Crystal	Space group	Case	Functional	Remark	Result
monoclinic HfO2	P21/c	interstitial W, net spin 0 μB at charge +4 and 1 μB at charge +3	DD-r2SCAN	the spin is unsure; a lower electronic state was found; an unsure charge correction; such values missed their lab check	emission linewidth at 0 K for electron capture by the +4 charge state 0.51 eV
amorphous SiO2 with 4.1 OH per nm²	-	surface O atom (bonded to Si, and to Sb of the adsorbate; 0.3 Å below the adsorbate-free surface's top heavy atom; one of 2 alike) beside the adsorbed product of the step O-H* + O-Sb(OEt)2* → (O)2Sb(OEt)* + EtOH (earlier: Sb(OEt)3 binds at O-H and loses OEt as EtOH), coverage 0.69 per nm²	r2SCAN ΔSCF on r2SCAN+rVV10 geometries	its lab check passed, but had no case like this; one small patch, and a learned potential made the glass; the surface is metastable, as it has a lower form; the product may have lower forms	ΔBE_initial(O 1s) vs. substrate peak -0.57 eV